Simulation summary

Compound  Space group  Case  Theory  Calculated largest Eg near the Fermi energy [eV]  Calculated electronic gap between occupied and empty levels [eV]
orthorhombic ordered Cd0.25Hg0.75I0.75Br1.25  Pmm2, orthorhombic  neutral mercury self-interstitial, calculated in a cell of 24 atoms  HSE06@PBE  2.040  2.040